Within r2SCAN, AlZnZr4 in I422, no. 97 is found to have an electronic density of states at the Fermi level N(EF) of 0.66 per eV per atom.
Within r²SCAN+rVV10, UTl5Te4 in C2/m, no. 12 is found to have an electronic density of states at the Fermi level N(EF) of 0.18 per eV per atom.
ZnPt6Rh in P4/mmm, no. 123 was studied in r2SCAN, where its electronic density of states at the Fermi level N(EF) equals 0.99 per eV per atom.
Within r2SCAN, Zr2BaS4 in Cmcm, no. 63 is found to have an electronic density of states at the Fermi level N(EF) of 0.31 per eV per atom.
Within r2SCAN, ytterbium dodecaboride in Fm-3m, no. 225 is found to have an electronic density of states at the Fermi level N(EF) of 0.26 per eV per atom.
Ta4Nb2C5 in C2/m was studied in r2SCAN, where its electronic density of states at the Fermi level N(EF) equals 0.33 per eV per atom.
Sc2Ba2Sb2As in I4/mmm, no. 139 was studied in r²SCAN+rVV10, where its electronic density of states at the Fermi level N(EF) equals 0.84 per eV per atom.
ZnCo2Sc5 in I4/mcm, no. 140 was studied in r2SCAN, where its electronic density of states at the Fermi level N(EF) equals 0.67 per eV per atom.
Within r2SCAN, NbCoNiB2 in I-4m2 is found to have an electronic density of states at the Fermi level N(EF) of 0.41 per eV per atom.
Al2CuIr2NiZr2 in P-4m2, no. 115 was studied in r2SCAN, where its electronic density of states at the Fermi level N(EF) equals 0.33 per eV per atom.
RuMn8Mo3 in P3m1, no. 156 was studied in r2SCAN, where its electronic density of states at the Fermi level N(EF) equals 0.87 per eV per atom.
Within r2SCAN, Ta8Nb3W2 in P-1 is found to have an electronic density of states at the Fermi level N(EF) of 1.04 per eV per atom.
Ir4Ti3Sc in P4/mmm, no. 123 was studied in r2SCAN, where its electronic density of states at the Fermi level N(EF) equals 0.85 per eV per atom.
Within r2SCAN, YbRb2P2O7 in C2/c, no. 15 is found to have an electronic density of states at the Fermi level N(EF) of 0.13 per eV per atom.
Zn16AgLa2 in R3m, no. 160 was studied in r2SCAN, where its electronic density of states at the Fermi level N(EF) equals 0.30 per eV per atom.
Sc4FeIr3 in I4/mmm was studied in r2SCAN, where its electronic density of states at the Fermi level N(EF) equals 0.24 per eV per atom.
Within r2SCAN, HfSrP2 in R3m, no. 160 is found to have an electronic density of states at the Fermi level N(EF) of 0.11 per eV per atom.
Within r2SCAN, Sn2AgSr2 in C2/m, no. 12 is found to have an electronic density of states at the Fermi level N(EF) of 0.37 per eV per atom.
Within r2SCAN, PtPdIrRu in P4mm, no. 99 is found to have an electronic density of states at the Fermi level N(EF) of 0.88 per eV per atom.
Ti5Nb in Amm2 was studied in r2SCAN, where its electronic density of states at the Fermi level N(EF) equals 1.06 per eV per atom.
AgBa2Te in Cmcm, no. 63 was studied in r²SCAN+rVV10, where its electronic density of states at the Fermi level N(EF) equals 0.72 per eV per atom.
Within r2SCAN, Co6Mn5Ge in Immm, no. 71 is found to have an electronic density of states at the Fermi level N(EF) of 0.53 per eV per atom.
NiFeP in P4/nmm, no. 129 was studied in r2SCAN, where its electronic density of states at the Fermi level N(EF) equals 0.40 per eV per atom.
Pd2La2SiAs in P-6m2, no. 187 was studied in r2SCAN, where its electronic density of states at the Fermi level N(EF) equals 0.41 per eV per atom.